Simulation summary

CrVTe4 [Pnma, orthorhombic]; optB88-vdW; formation energy per atom: -0.23 eV atom⁻¹
KAl23O34 [Amm2]; HSE06 hybrid DFT; formation energy per atom: -3.04 eV atom⁻¹
Sr5C2Te [Imm2, orthorhombic]; r2SCAN meta-GGA; formation energy per atom: -0.51 eV atom⁻¹
ZnSn2As2 [I41/amd]; r²SCAN+rVV10; formation energy per atom: -0.14 eV atom⁻¹
Zr3Se5 [C2/m, monoclinic]; r²SCAN+rVV10; formation energy per atom: -1.59 eV atom⁻¹
Ti2VSiP5 [C2/m]; r²SCAN+rVV10; formation energy per atom: -0.61 eV atom⁻¹
CsPO3 (caesium metaphosphate) [P213, cubic]; r²SCAN0; formation energy per atom: -2.46 eV atom⁻¹; vs observed: CsPO3 (phase not stated): formation enthalpy -296.7 kcal/mol (298 K)
MnPdGe2 [P31m, trigonal]; r2SCAN meta-GGA; formation energy per atom: -0.25 eV atom⁻¹
GaNbSbO5 [Pbam, orthorhombic]; r²SCAN+rVV10; formation energy per atom: -2.08 eV atom⁻¹
Ca3Sb [P4/nmm, tetragonal]; r2SCAN meta-GGA; formation energy per atom: -0.79 eV atom⁻¹
Al2SeS3 [P-1, triclinic], no spin; r²SCAN+rVV10; formation energy per atom: -0.86 eV atom⁻¹
Cr2GeO5 [P-1, triclinic]; r²SCAN+U; formation energy per atom: -2.20 eV atom⁻¹
Cs4Ag2TaVS8 [F222, orthorhombic]; HSE06 hybrid DFT; formation energy per atom: -1.15 eV atom⁻¹
Mn6SiB [Pmc21, orthorhombic]; r2SCAN meta-GGA; formation energy per atom: -0.16 eV atom⁻¹
Cu5NbO4 [P1, triclinic]; r2SCAN meta-GGA; formation energy per atom: -1.16 eV atom⁻¹
YSi5 [P-3m1]; r2SCAN meta-GGA; formation energy per atom: -0.29 eV atom⁻¹